Simulation summary

## F4 Rb1 Rh1 in C2/c
r2SCAN meta-GGA results
total magnetic moment per atom: 0.00 μ_B/atom

## Hf1 Mg2 Ni3 in P-3m1
r2SCAN meta-GGA results
density: 7.73 g/cm^3
decomposition energy ΔEd (compound minus competing phases): 96 meV per atom
atomisation energy per atom: 4.19 eV atom⁻¹
DOS(EF): 0.67 per eV per atom